niggliite (PtSn) by mBEEF -> electronic density of states near the Fermi level (within about 0.2 eV) 0.336 states/eV per atom, mean Fermi velocity ⟨vF⟩ 10.51 10⁵ m/s
V₂Mn₃ (I4/mmm), on the lattice of V2Ru3 by PBEsol (remark: doubtful) -> electronic density of states near the Fermi level (within about 0.2 eV) 0.885 states/eV per atom, spin polarisation in the vicinity of the Fermi level 26.65 %, maximum site-projected spin moment 1.585 μB
Ti₃Ge (Pm3̄n) by PBEsol -> electronic density of states near the Fermi level (within about 0.2 eV) 1.481 states/eV per atom, G_VRH 59.09 GPa, VRH Young's modulus 154.7 GPa, elastic stiffness c11 235.9 GPa, elastic stiffness c12 84.75 GPa, elastic stiffness c44 50.07 GPa
Y₃CdAl₃Ge₂ (P6̄2m) by PBEsol -> electronic density of states near the Fermi level (within about 0.2 eV) 0.380 states/eV per atom, G_VRH 42.23 GPa, VRH Young's modulus 108.3 GPa, elastic stiffness c11 123.9 GPa, elastic stiffness c12 62.43 GPa, elastic stiffness c13 57.64 GPa
Nb₄AsP₃ (Pmm2) by PBEsol -> electronic density of states near the Fermi level (within about 0.2 eV) 0.130 states/eV per atom, G_VRH 112.0 GPa, VRH Young's modulus 282.3 GPa, polycrystalline Poisson's ratio ν (Hill average) 0.260, longitudinal sound velocity vl (polycrystalline) 7.017 km s⁻¹, S-wave velocity of the polycrystalline material 3.994 km s⁻¹
A15 Ta₃Au, +1% biaxial strain in the (001) plane by r²SCAN+SOC -> electronic density of states near the Fermi level (within about 0.2 eV) 1.284 states/eV per atom, elastic strain energy 4.984 meV/atom, mean in-plane stress (negative in compression) 4.504 GPa
TiLi (P4/nmm) by WC (remark: doubtful) -> electronic density of states near the Fermi level (within about 0.2 eV) 0.888 states/eV per atom, mean Fermi velocity ⟨vF⟩ 2.595 10⁵ m/s
cubic tungsten monocarbide by r2SCAN -> electronic density of states near the Fermi level (within about 0.2 eV) 0.511 states/eV per atom
Rh₃As₂ (P3̄m1) by LDA -> electronic density of states near the Fermi level (within about 0.2 eV) 1.046 states/eV per atom
Nb₂Ti₂CN₃ (Pm) by r2SCAN -> electronic density of states near the Fermi level (within about 0.2 eV) 0.644 states/eV per atom
Sr2CuAl (R3m) by OFR2 -> electronic density of states near the Fermi level (within about 0.2 eV) 0.937 states/eV per atom, mean Fermi velocity ⟨vF⟩ 3.236 10⁵ m/s
PdO2F (C2221) by rVV10+U -> electronic density of states near the Fermi level (within about 0.2 eV) 0.487 states/eV per atom